Calculations on the (001) face of tetragonal ruthenium palladium nickel germanide (RuPd₂NiGe₂) [#115] (19.2 Å film) with MACE-MPA-0 (machine-learned potential) yield a surface formation energy of 1.13 J/m².